DFT results

According to r2SCAN, a Zn atom (bonded to 4 O; 2.56 Å from the defect) at interstitial H (charge -1; as a hydroxyl; nearest metals Zn at 2.4 Å, Zn at 2.6 Å, Zn at 2.6 Å, Zn at 2.6 Å and Zn at 2.7 Å) in amorphous oxide of Ga and Zn in the atomic ratio 1:2 (remark: such values missed their lab check; a learned potential made the glass; metals trap two of the electrons, and in HSE06 such forms are almost never as stable as charge +1; includes a lasting rearrangement of the glass; the sign means little, as η is near 1) has a ⁶⁷Zn quadrupolar coupling constant C_Q of -24.9 MHz and a quadrupole asymmetry parameter η of 0.93.

According to HSE06 on r2SCAN geometries, a Zn atom (bonded to 4 O; 3.18 Å from the defect) at an O vacancy holding one H (charge -1; as H on metal; the missing O was bonded to 2 Ga and 1 Zn; nearest metals Ga at 1.4 Å, Ga at 1.6 Å, Zn at 1.7 Å, Zn at 3.2 Å and Zn at 3.3 Å) in amorphous oxide of Ga and Zn in the atomic ratio 1:5 (remark: such values missed their lab check; a learned potential made the glass; it may ionize in a larger cell; metals trap two of the electrons, and in HSE06 such forms are almost never as stable as charge +1) has a ⁶⁷Zn quadrupolar coupling constant C_Q of 15.6 MHz.